ferroelectric LN in R3c, rhombohedral, yttrium substituting for niobium (Y_Nb), 1/8 substitution by r2SCAN meta-GGA => substitution energy 3.8 eV
Zr₂TiPdTe₈, neutral titanium antisite on the zirconium site (Ti_Zr) (site 1 of 2) in a sheet, 36 atoms per supercell, pure elements as reference by DFT-LDA (remark: doubtful: it includes the strain energy of another functional's geometry) => formation energy 0.8 eV
ScZrSi (100) surface in P4/nmm, tetragonal, 4.0 Å thick film by r2SCAN meta-GGA => density of states within about 0.2 eV of the Fermi level 1.692 states/eV per atom
yttrium lithium fluoride (001) surface in I4₁/a, tetragonal, 8.0 Å thick film by HSE06 hybrid DFT => calculated band gap 9.0 eV [expt.: bulk LiYF4 (scheelite, I41/a): band gap 10.3 eV (single crystal)]
Sr2CuCrO3S in P4/nmm by r2SCAN+rVV10 => largest spin moment on one atom 2.432 μB
TiCrN in P4/nmm, tetragonal, neutral chromium vacancy (V_Cr), 24 atoms per supercell, pure elements as reference by r2SCAN+rVV10 (remark: doubtful) => formation energy 1.5 eV
La₆As₂SeS₃ in C2/m, monoclinic, neutral sulfur self-interstitial (Sᵢ), cell size N_atoms = 36 by v2-sregTM => density of states within about 0.4 eV of the Fermi level 0.400 states/eV per atom
YAgSe₂ (001) surface in P2₁2₁2₁, orthorhombic, 6.8 Å thick film by HSE06 hybrid DFT => calculated smallest direct gap 3.353 eV
MgLa₂VO₆ (112̄0) surface in R3̄, rhombohedral, 8.3 Å thick film by PET-OMat-S (machine-learned potential) => surface energy 0.9 J/m²
InAl3P2As2 in P3m1, neutral As vacancy (next to 3 Al and 1 In), 72-atom cell by r2SCAN meta-GGA => mean outward shift of the defect site's first shell of neighbours -0.185 Å, largest shift of a host atom 0.651 Å
Cs₂NaInBr₆ in Fm3̄m, cubic, neutral bromine vacancy (V_Br), cell size N_atoms = 30 by HSE06 hybrid DFT => calculated widest gap near the Fermi level 2.365 eV, calculated gap between filled and empty levels 0.000 eV
Ni₅SiSe₂ in I4/mmm, tetragonal by r2SCAN+D3(BJ) => volume 14 Å³ per atom
Zr₆AlGa₂N₃ in C2/m, monoclinic by DFT-LDA (remark: doubtful: it includes the strain energy of another functional's geometry) => energy of mixing from Zr2GaN and Zr2AlN in the R-3m structure 4.015 meV/atom
Au₄Cu₄Ge in I4/mmm, tetragonal, indium substituting for gold (In_Au), 1/12 substitution by r2SCAN meta-GGA (remark: doubtful) => substitution energy 0.0 eV
Zn₂Ga₂N₂SO in Pm, monoclinic by SevenNet-l3i5 (machine-learned potential) => shear modulus (Hill average) 47.65 GPa, Young's modulus (Hill average) 126.0 GPa, highest zone-centre vibration of the computed cell 583.0 cm⁻¹, energy of mixing from ZnGaNO and ZnGaNS in the Pmc21 structure 62.19 meV/atom, Poisson's ratio (Hill average) 0.323, longitudinal speed of sound in a polycrystal 5.918 km/s
Ti₆In₂O (101̄0) surface in P3̄m1, trigonal, 5.1 Å thick film by r2SCAN meta-GGA => mean distance to the nearest neighbour 2.266 Å, distance between the film's outermost nuclei 3.481 Å, shortest distance between two atoms 2.029 Å
rubidium nickel tribromide (101̄0) surface in P6₃/mmc, hexagonal, 6.3 Å thick film by PBEsol+SOC (remark: not the ground state) => ionization potential 4.9 eV
LiC₂O₂ in C2/m, monoclinic, silicon substituting for carbon (Si_C) (site 2 of 2), 1/20 substitution by PBE0 => calculated widest gap near the Fermi level 3.775 eV, calculated gap between filled and empty levels 3.775 eV
NiCu₅ (010) surface in Amm2, orthorhombic, 6.3 Å thick film by EAM (force field) => surface energy 2.3 J/m²
Y₄GaTeSe₂ in P2/m, monoclinic, neutral gallium antisite on the tellurium site (Ga_Te), 32 atoms per supercell, pure elements as reference by vdW-DF3-opt2 (remark: doubtful: it includes the strain energy of another functional's geometry) => formation energy 1.8 eV
K5H3F2 in C2/m, (010) surface, 7.7 Å film by HSE06 hybrid DFT => calculated band gap 3.3 eV
Cr₄NiGaS₈ in F4̄3m, cubic, neutral nickel antisite on the chromium site (Ni_Cr), cell size N_atoms = 28 by GGA-PBEsol => mean outward shift of the defect site's first shell of neighbours -0.035 Å, largest shift of a host atom 0.059 Å
Ni5PbAs in P4/mmm by OFR2 => density of states within about 0.4 eV of the Fermi level 0.567 states/eV per atom
Zn3Al2Te6 in R3 by PET-OMat-S (machine-learned potential) => volume 31 Å³ per atom